chalcopyrite ZnSnP2 (I-42d)
functional: B3LYP
computed band gap: 1.98 eV
experimental value: band gap = 1.66 eV (298 K, direct)

BiNaSSe (R3m)
functional: WC
computed smallest direct gap: 1.380 eV

CoLaSi (I4$_{1}$md), on the lattice of LaPdSi
functional: WC
density of states within about 0.2 eV of the Fermi level: 1.167 states/eV per atom

TaFeF$_{6}$ (Fm$\bar{3}$m)
functional: DFT-PBEsol
bulk modulus: 75 GPa

SnPt (P2$_{1}$3), on the lattice of RhSn
functional: DFT-HSE06
computed band gap: 0.00 eV
experimental value: unstrained SnPt (B8_1, P63/mmc): band gap = 0 eV (a metal, no gap)

Al$_{2}$IBr (C2/m)
functional: rVV10
volume: 35.8 Å³ per atom

TaMn4Ru (F-43m), +2% biaxial strain in the (111) plane
functional: DFT-PBEsol
volume: 12.3 Å³ per atom

Ba$_{4}$SeS$_{2}$Te (Pmmm)
functional: rev-vdW-DF2
energy of mixing from Ba4Se3Te and Ba4S3Te in the Pmmm structure: 16.72 meV/atom

BaCaMo2O8 (I-4, #82)
functional: DFT-r2SCAN
transverse speed of sound in a polycrystal: 2.536 km/s
elastic Debye temperature: 343.5 K

TiTaNb2Ge2 (P4mm)
functional: DFT-r2SCAN
density of states within about 0.2 eV of the Fermi level: 0.476 states/eV per atom

LiNaRb$_{2}$S$_{2}$ (P$\bar{4}$m2)
functional: DFT-HSE06
computed band gap: 3.73 eV

PdBe$_{2}$O$_{4}$ (Cmmm)
functional: SevenNet-l3i5 (machine-learned potential)
volume: 8.8 Å³ per atom

Ga$_{2}$MgSeSTe$_{2}$ (P1)
functional: MACE-MPA-0 (machine-learned potential)
bulk modulus: 32 GPa

Zn$_{2}$CdMg$_{2}$Se$_{5}$ (Imm2)
functional: DFT-PBEsol
electron effective mass: 0.12 electron masses

GaYO$_{3}$ (R32)
functional: PET-MAD-S 1.6 (machine-learned potential)
remark: without LO-TO splitting
highest zone-center phonon: 643 cm⁻¹

NbTl$_{2}$FrS$_{4}$ (I$\bar{4}$2m)
functional: DFT-PBEsol
static dielectric constant: 15.0